First-principles data

Compound	Symmetry	System	Theory	Remark	Result
weberite Na2NiGaF7	-	Pb on the Na site (site 1 of 2), 1-in-8 replacement	PBEsol+DMFT	not the ground state	largest lasting moment of a d shell in the paramagnet 1.942 μB; largest instantaneous moment of a d shell 1.957 μB
Ti2ZnN MAX phase	-	C on the N site, 1-in-8 replacement	HSE06	-	density of states within about 0.4 eV of the Fermi level 0.344 states/eV per atom
Ba5SrZn6Ga2	P1	well-separated dopants	HSE06	-	density of states within about 0.4 eV of the Fermi level 0.688 states/eV per atom
IrRh3	Pmmm	-	PBEsol	-	density of states within about 0.4 eV of the Fermi level 1.208 states/eV per atom
In2AlN3(100) slab	I-4m2	thickness t = 10.1 Å	HSE12	-	calculated band gap 1.97 eV
KCl2(010) slab	C2/m	thickness t = 8.7 Å	LDA	doubtful: it includes the strain energy of another functional's geometry	surface energy 0.43 J/m²
RbLaTl2I6	R3	In substituting for Tl (site 1 of 2), 1 in 6	HSE06	-	calculated widest gap near the Fermi level 3.627 eV; calculated gap between filled and empty levels 3.627 eV
Cd3Mg3Se5Te	Cm	-	PBEsol	-	electron effective mass 0.11 electron masses
VIr3(10-10) slab	P6_3/mmc	thickness t = 9.4 Å	HSE06	-	density of states within about 0.2 eV of the Fermi level 0.460 states/eV per atom
Zr2V3W	R-3m	-	r²SCAN	-	lattice constant a 5.334 Å; lattice constant c 12.39 Å
Hg2STe	P-4m2	Sb on the Te site, 1-in-8 replacement	vdW-DF3-opt2	doubtful: it includes the strain energy of another functional's geometry	substitution energy 0.82 eV
MgCuAgTiS4	I-4	-	PET-OMat-S+D3(BJ) (machine-learned potential)	-	elastic constant C44 17.54 GPa; highest zone-centre vibration of the computed cell 415.8 cm⁻¹; energy of mixing from MgAg2TiS4 and MgCu2TiS4 in the I-4 structure 0.290 meV/atom; Poisson's ratio (Hill average) 0.411; longitudinal speed of sound in a polycrystal 4.912 km/s; transverse speed of sound in a polycrystal 1.909 km/s
tetragonal YSi2	-	As on the Si site, 1-in-20 replacement	HSE06	-	density of states within about 0.4 eV of the Fermi level 0.329 states/eV per atom
KZrSe2F	P21/m	(010) surface, 5.7 Å film	PBEsol	-	ionization energy 4.86 eV
NbPt3	I4/mmm	Pd on the Pt site (site 1 of 2), 3.7% Pd doping	HSE06	-	density of states within about 0.4 eV of the Fermi level 0.360 states/eV per atom
HfRh2Ga	I4/mmm	neutral Rh vacancy, 32-atom cell, from the pure elements	r²SCAN	-	formation energy 2.28 eV